Calculated properties

When MgZnO2 (R3m) (-0.75% biaxial strain in the (0001) plane) is calculated with PET-MAD-S 1.6 (machine-learned potential), the mean atomic volume is 11.7 A^3/atom.